Calculated properties

Q: What does r2SCAN meta-GGA give for monoclinic Y₄Rh₂In₅ (#10)?
A: The average atomic basin volume of yttrium from Bader analysis is 16.5 Å³, the average atomic basin volume of rhodium from Bader analysis is 24.4 Å³ and the average atomic basin volume of indium from Bader analysis is 30.0 Å³.

Task: estimate the r2SCAN meta-GGA result for AgPd2S4 (Fd-3m).
Answer: average atomic basin volume of silver from Bader analysis 21.7 Å³, average atomic basin volume of palladium from Bader analysis 14.6 Å³ and average atomic basin volume of sulfur from Bader analysis 21.0 Å³

Q: What does r2SCAN meta-GGA give for rhombohedral Ce₈CN₃Cl₄ (#166)?
A: The average atomic basin volume of cerium from Bader analysis is 21.7 Å³, the average atomic basin volume of carbon from Bader analysis is 17.1 Å³, the average atomic basin volume of nitrogen from Bader analysis is 14.4 Å³ and the average atomic basin volume of chlorine from Bader analysis is 25.2 Å³.

Q: What does r2SCAN+rVV10 give for monoclinic C₁₁H₂₀N₂O₂ (#7)?
A: The average atomic basin volume of carbon from Bader analysis is 7.7 Å³, the average atomic basin volume of hydrogen from Bader analysis is 6.7 Å³, the average atomic basin volume of oxygen from Bader analysis is 18.4 Å³ and the average atomic basin volume of nitrogen from Bader analysis is 14.3 Å³.